Calculated properties

[DFT (PBE)] hexagonal Laves phase Be₂Mo, neutral V(Mo) defect, beryllium-rich, 36 atoms/cell (remark: doubtful: it includes the strain energy of another functional's geometry): defect formation energy = 2.82 eV
[PET-OMat-S (machine-learned potential)] monoclinic Ta₃GeSi₅ (space group C2, No. 5), neutral Si(Ta) defect (10-fold site), relative to the pure elements, supercell of 27 atoms: defect formation energy = 4.09 eV
[PET-OMat-S (machine-learned potential)] GeBi2Te4, neutral Te vacancy (next to 3 Bi) in a sheet, 28-atom cell, from the pure elements: defect formation energy = 1.29 eV
[PBE+D3(BJ)] trigonal Te, neutral V(Te) defect, +1% biaxial (0001) strain, 27-atom supercell, elemental reference states (remark: doubtful): defect formation energy = 1.26 eV; vs experimental value: Te (P3121): vacancy formation energy 0.8 eV (single crystal, approximate, from quenched-in acceptor concentration attributed to vacancies, quenching)
[optB88-vdW] rhombohedral GaAlO₃ (space group R3c, No. 161), neutral Al(Ga) defect, relative to the pure elements, supercell of 40 atoms (remark: doubtful: it includes the strain energy of another functional's geometry): defect formation energy = -3.40 eV
[DFT (r2SCAN)] monoclinic Sn₃Si₇ (space group Cm, No. 8), neutral V(Si) defect (site 1 of 7), tin-rich, 30 atoms/cell (remark: doubtful): defect formation energy = 2.03 eV
[RPBE] tetragonal Sr₂ZrSnO₆ (space group I4/m, No. 87), neutral V(Sr) defect, relative to the pure elements, supercell of 30 atoms: defect formation energy = 8.71 eV
[DFT-LDA] rhombohedral CdZnSi₂O₆ (space group R3, No. 146), neutral Siᵢ defect, relative to the pure elements, supercell of 40 atoms (remark: doubtful: it includes the strain energy of another functional's geometry): defect formation energy = 5.49 eV
[SevenNet-l3i5 (machine-learned potential)] GeSiO4 (space group Cmmm), neutral O interstitial, under +2% of biaxial strain in the (001) plane ({001} on the underlying tetragonal axes), 24-atom cell, from the pure elements: defect formation energy = 3.10 eV
[DFT (PBE)] delta-MoN (space group P6₃mc, No. 186), neutral V(N) defect (site 2 of 2), nitrogen-rich, 32 atoms/cell: defect formation energy = 1.70 eV
[MACE-MPA-0 (machine-learned potential)] 8H-ZnS, neutral V(Zn) defect (site 3 of 4), zinc-rich, 48 atoms/cell: defect formation energy = 3.89 eV
[MACE-MPA-0 (machine-learned potential)] rhombohedral Cd₃HgZn₄Se₈ (space group R3m, No. 160), neutral Cdᵢ defect, relative to the pure elements, supercell of 32 atoms: defect formation energy = 1.41 eV
[DFT (PBE)] normal spinel Mg₂TiO₄ (space group Fd3̄m, No. 227), neutral Mg(Ti) defect, relative to the pure elements, supercell of 28 atoms: defect formation energy = 6.97 eV
[PET-OMAD-S (machine-learned potential)] trigonal Sn₂PbSeTe₂ (space group P3m1, No. 156), neutral V(Sn) defect (next to 6 Te), relative to the pure elements, supercell of 24 atoms: defect formation energy = 1.01 eV
[PET-OMat-S (machine-learned potential)] ZrTaB2 (space group R-3m), neutral Ta interstitial, 28-atom cell, from the pure elements: defect formation energy = 4.20 eV
[PBE+D3(BJ)] LiAuI4 (space group P21/c), neutral I vacancy (2-fold site), 24-atom cell, from the pure elements: defect formation energy = 1.47 eV